Calculated properties

Crystal & Symmetry & System & Functional & Remark & Result \\
\hline
Y8CTe3S3 & R-3m, No. 166 & - & LDA & - & density of states within about 0.4 eV of the Fermi level 0.457 states/eV per atom \\
Os3O6BrCl5 & Fmm2 & - & MS-PBEl & doubtful: the average over energy may be far from the value at the Fermi level itself, and can even change the other way & density of states within about 0.4 eV of the Fermi level 0.637 states/eV per atom \\
MoIr3 & P63/mmc, No. 194 & La at the Mo position, substitution level 1/6 & r2SCAN & - & density of states within about 0.4 eV of the Fermi level 0.563 states/eV per atom \\
Ta5Si3 & Fmmm & Au substituting for Ta (site 1 of 3), 1 in 20 & HSE06 & - & density of states within about 0.4 eV of the Fermi level 0.318 states/eV per atom \\
TiCo2Ni3Al4 & P4mm, No. 99 & Zn at the Al position (site 2 of 4), doped with 25% zinc & PBEsol & - & density of states within about 0.4 eV of the Fermi level 0.638 states/eV per atom \\
Cr4BC & I422, No. 97 & - & r2SCAN & - & density of states within about 0.4 eV of the Fermi level 0.780 states/eV per atom; energy of mixing from Cr2B and Cr2C in the I4/mcm structure -0.608 meV/atom \\
V3RuRh4 & Amm2, No. 38 & - & v2-sregTM & doubtful: a missing or small moment may come from starting with too little spin, or none & density of states within about 0.4 eV of the Fermi level 1.012 states/eV per atom \\
Ba2CaYTe4 & P2/m, No. 10 & neutral Te vacancy (next to 3 Ba, 2 Ca and 1 Y), 32 atoms per supercell & HSE06 & - & density of states within about 0.4 eV of the Fermi level 0.318 states/eV per atom \\
Nb2RuAl3 & P63/mmc & - & HSE06 & doubtful: the average over energy may be far from the value at the Fermi level itself, and can even change the other way & density of states within about 0.4 eV of the Fermi level 0.494 states/eV per atom \\
Ni8AgCu3Sn4 & P4/mmm, No. 123 & Zn at the Sn position (next to 4 Ag, 2 Cu and 8 Ni), substitution level 1/8 & HISS & doubtful: it relaxed to a cell whose proportions differ from the given one's by over 8% & density of states within about 0.4 eV of the Fermi level 0.342 states/eV per atom \\
MoCoP & Pnma, No. 62 & neutral Mo vacancy, 24 atoms per supercell & HSE06 & - & density of states within about 0.4 eV of the Fermi level 0.419 states/eV per atom \\
Sc2TiSnN & P4/mmm, No. 123 & P at the N position, substitution level 1/6 & HSE06 & - & density of states within about 0.4 eV of the Fermi level 0.622 states/eV per atom \\
permingeatite (Cu3SbSe4) & - & Ga at the Sb position, substitution level 1/4 & HSE12 & - & density of states within about 0.4 eV of the Fermi level 0.239 states/eV per atom \\
Hf2TiInC & P2/m, No. 10 & - & PBEsol & doubtful: it relaxed to a cell whose proportions differ from the given one's by over 8% & density of states within about 0.4 eV of the Fermi level 0.644 states/eV per atom \\
MgNiH3 & Pm-3m, No. 221 & - & mBEEF & - & density of states within about 0.4 eV of the Fermi level 0.121 states/eV per atom \\
TiPt3S3Te5 & Cm, No. 8 & - & EV93 & - & density of states within about 0.4 eV of the Fermi level 0.244 states/eV per atom \\
LiIrBi2O6 & R3 & Sb substituting for Bi (site 2 of 2), 1 in 6 & r2SCAN & - & density of states within about 0.4 eV of the Fermi level 0.393 states/eV per atom \\
MnAu14Ge & Amm2, No. 38 & neutral native Mn interstitial, 32 atoms per supercell & r2SCAN+rVV10 & - & density of states within about 0.4 eV of the Fermi level 0.315 states/eV per atom; spin polarisation near the Fermi level -4.99 %; net spin moment of the cell 12.85 μB; largest spin moment on one atom 4.296 μB \\
Ag2Zn8Ga & C2/m, No. 12 & - & optPBE-vdW & - & density of states within about 0.4 eV of the Fermi level 0.279 states/eV per atom \\
AgCuAuI4 & C2 & - & AM05 & - & density of states within about 0.4 eV of the Fermi level 0.728 states/eV per atom \\
NbCo2Al3 & P4/mmm, No. 123 & Zn at the Al position (8-fold site), substitution level 1/12 & r2SCAN & - & density of states within about 0.4 eV of the Fermi level 0.452 states/eV per atom \\
Nb5Si2P & Fmmm & Zn substituting for Si, 1 in 8 & PBEsol & - & density of states within about 0.4 eV of the Fermi level 0.471 states/eV per atom \\
Sc8InS4 & I4/m & - & r2SCAN+rVV10 & - & density of states within about 0.4 eV of the Fermi level 0.605 states/eV per atom \\
Mn2Cr3WB8 & C2, No. 5 & - & PBEsol & - & density of states within about 0.4 eV of the Fermi level 0.609 states/eV per atom; spin polarisation near the Fermi level -0.48 %; largest spin moment on one atom 1.423 μB; energy of mixing from MnCr2B4 and MnW2B4 in the Immm structure 9.907 meV/atom \\
α-Ti & - & - & optPBE-vdW & - & density of states within about 0.4 eV of the Fermi level 1.365 states/eV per atom \\
CdZrBi & P4/nmm, No. 129 & - & PBEsol & - & density of states within about 0.4 eV of the Fermi level 0.491 states/eV per atom \\
Ge3SiC & Cm & N substituting for C (next to 3 Ge and 1 Si), 1 in 6 & HSE06 & - & density of states within about 0.4 eV of the Fermi level 0.085 states/eV per atom \\
Ni3Zn2B & C2/m, No. 12 & P at the B position, substitution level 1/6 & PBEsol & - & density of states within about 0.4 eV of the Fermi level 0.412 states/eV per atom \\
W2MoSiC4 & P3m1, No. 156 & neutral C vacancy (next to 3 Mo and 1 W), 32 atoms per supercell & SCAN+rVV10 & - & density of states within about 0.4 eV of the Fermi level 0.469 states/eV per atom \\
YAuAl & Pnma, No. 62 & - & HSE06 & - & density of states within about 0.4 eV of the Fermi level 0.408 states/eV per atom \\
Ca2FeIrO6 & C2/m, No. 12 & neutral Fe vacancy, 40 atoms per supercell & LDA & not the ground state & density of states within about 0.4 eV of the Fermi level 0.658 states/eV per atom; spin polarisation near the Fermi level 10.17 %; net spin moment of the cell 10.5 μB; largest spin moment on one atom 3.467 μB \\
Hf4GaSnN2 & P-6m2, No. 187 & Nb at the Hf position (site 2 of 2), substitution level 1/16 & r2SCAN & - & density of states within about 0.4 eV of the Fermi level 0.357 states/eV per atom \\